α-Al2O3, N–Ge complex (N_O–Ge_Al), in its lowest form at each charge by r²SCAN (remark: not checked against measurements) -> lowest eigenvalue of the elastic dipole tensor in charge state 0 (positive for lattice expansion) 4.5 eV, second-largest principal component of the elastic dipole tensor for charge state 0 (positive if the defect expands the lattice) 5.3 eV, largest eigenvalue of the defect force-dipole tensor at charge 0 (positive when the defect expands the lattice) 6.8 eV
CF3C(O)2CHC(CF3)O* → hfac* + O* reaction on the (100) facet of Ir, hfac: hexafluoroacetylacetonate by rev-vdW-DF2 -> carbon-oxygen distance in the activated complex (bond being broken) 2.00 angstrom, TS imaginary mode frequency with a frozen slab (absolute value) 125 cm⁻¹, net charge on the adsorbate at the saddle point (Bader partitioning) -1.60 e, zero-point energy correction to the forward activation energy -0.02 eV
gaseous PHCl, name: chlorohydridophosphorus by binary-encounter-Bethe (BEB) theory on G0W0 levels//ωB97X-D3(BJ) (remark: not checked against measurements) -> total cross section for ionization by electron impact at 10 eV 0.0693 Å², total cross section for ionization by electron impact at 12 eV 0.407 Å², total cross section for ionization by electron impact at 15 eV 1.44 Å², total cross section for ionization by electron impact at 20 eV 3.35 Å², total cross section for ionization by electron impact at 30 eV 5.81 Å², total cross section for ionization by electron impact at 50 eV 7.48 Å²
a 5-atom Mg cluster on bare Ge(100), with buckled dimers (p(2×2)), unreacted with the surface by rev-vdW-DF2 (remark: the same calculation in r2SCAN+rVV10 missed its lab check; an atom lies within the surface; may include a change of the surface itself; a larger cell may hold a lower, longer shape; the flat form isn't level) -> energy of the non-flat (heaped or upright) geometry referenced to the flat-lying geometry 0.56 eV